Simulation summary

When the reaction SiHCl2* → SiCl2* + H* on Mo/Si-terminated tetragonal MoSi2(110) is calculated with optB88-vdW//rev-vdW-DF2 (remark: the same calculation in rev-vdW-DF2 missed its lab check), the E_TS − E_IS, with the adsorbed reactant as initial state is 0.47 eV.
When the reaction Ru(cymene)(chd)* → Ru(cyclo[CH2CHCHCHCHCH])(cymene)* + H* on Ru(0001) precovered with 3.8 NH per nm² (1.59 nm² cell, chd: 1,3-cyclohexadiene, cymene: p-cymene) is calculated with r2SCAN+rVV10//rev-vdW-DF2 (remark: the same calculation in rev-vdW-DF2 missed its lab check on clean surfaces' barriers), the E_TS − E_IS, with the adsorbed reactant as initial state is 0.77 eV.
We ran RPBE//rev-vdW-DF2 on the surface reaction CH3N_ads → CH2N_ads + H_ads on NiAl(110), Al/Ni termination and found that its E_TS − E_IS, with the adsorbed reactant as initial state is 1.11 eV.
When the dissociation of adsorbed SiCl2 into adsorbed SiCl and Cl on Mo(111) is calculated with RPBE//rev-vdW-DF2 (remark: further bonds break past the saddle), the E_TS − E_IS, with the adsorbed reactant as initial state is 0.09 eV and the transition-state energy referenced to the vapor-phase reactant is -2.53 eV.
We ran optB88-vdW//rev-vdW-DF2 on the splitting of adsorbed Ta(NH)Br5 into adsorbed Ta(NH)Br4 and one bromine adatom on the nitrogen-terminated (10-11) plane of epsilon-phase TaN (remark: the same calculation in rev-vdW-DF2 missed its lab check) and found that its E_TS − E_IS, with the adsorbed reactant as initial state is 0.02 eV.
When the elementary step CH3N* + * → CH2N* + H* on Al3Ta(110) with Al termination is calculated with optB88-vdW//rev-vdW-DF2 (remark: the same calculation in rev-vdW-DF2 missed its lab check), the E_TS − E_IS, with the adsorbed reactant as initial state is 1.30 eV.
When the reaction Ru(dmbd)(CO)2* → Ru(dmbd)(CO)* + CO* on Al-terminated RuAl(100) (dmbd: 2,3-dimethylbutadiene) is calculated with optB88-vdW//rev-vdW-DF2 (remark: the same calculation in rev-vdW-DF2 missed its lab check), the E_TS − E_IS, with the adsorbed reactant as initial state is 0.61 eV.
When the surface reaction NH3_ads → NH2_ads + H_ads on Rh(111) with 7.9 × 10¹⁴ cm⁻² of preadsorbed NH (A = 1.01 nm²) is calculated with optB88-vdW//rev-vdW-DF2 (remark: the same calculation in rev-vdW-DF2 missed its lab check on clean surfaces' barriers; the layer rearranges into a higher form than its reference, and a lower one may exist), the E_TS − E_IS, with the adsorbed reactant as initial state is 1.34 eV, the reverse activation energy relative to the separately adsorbed products is 0.41 eV and the transition-state energy referenced to the vapor-phase reactant is 0.98 eV.
We ran r2SCAN+rVV10//rev-vdW-DF2 on BF_ads → B_ads + F_ads on the (111) surface of iridium (remark: the same calculation in rev-vdW-DF2 missed its lab check) and found that its E_TS − E_IS, with the adsorbed reactant as initial state is 2.61 eV.
We ran r2SCAN+rVV10//rev-vdW-DF2 on AlCl3F* ⟶ AlCl3* + F* at the Al-terminated (110) facet of γ-phase TiAl (remark: the same calculation in rev-vdW-DF2 missed its lab check; the slab's lower magnetic state isn't used) and found that its E_TS − E_IS, with the adsorbed reactant as initial state is 0.39 eV.
We ran rev-vdW-DF2 on the reaction Al(N(CH3)2)(C2H5)2* → Al(N(CH3)2)(C2H5)* + C2H5* on Al-terminated Al3Ti(110) (remark: this method missed its lab check; the saddle is mainly another motion than the bond's breaking) and found that its E_TS − E_IS, with the adsorbed reactant as initial state is 0.18 eV and its transition-state energy referenced to the vapor-phase reactant is -1.68 eV.
When the elementary step Ti(NH)Br3* → TiBr3* + NH* on TiN(100) with mixed N/Ti termination is calculated with r2SCAN+rVV10//rev-vdW-DF2 (remark: the same calculation in rev-vdW-DF2 missed its lab check), the E_TS − E_IS, with the adsorbed reactant as initial state is 2.76 eV.